Computed values

[DFT-r2SCAN] K2NiF4-type Sr2SnO4 [I4/mmm], under an applied pressure of 3 GPa: strong-absorption onset (α = 10 μm⁻¹) = 5.141 eV, spectral reflectance at 589 nm = 10.06 %, refractive index at a wavelength of 589 nm = 1.929, extinction coefficient κ (λ = 589 nm) = 0.000, refractive index at a wavelength of 193 nm = 2.497, extinction coefficient κ (λ = 193 nm) = 0.581
[DFT-HSE06] BN [F-43m], +2.4% shear strain between [110] and [001]: strong-absorption onset (α = 10 μm⁻¹) = 10.47 eV, spectral reflectance at 589 nm = 11.54 %, refractive index at a wavelength of 589 nm = 2.029, extinction coefficient κ (λ = 589 nm) = 0.000, refractive index at a wavelength of 193 nm = 2.193, extinction coefficient κ (λ = 193 nm) = 0.000 [measured: unstrained BN (zincblende, F-43m): refractive index 2.117 (nominally at 540-590 nm)]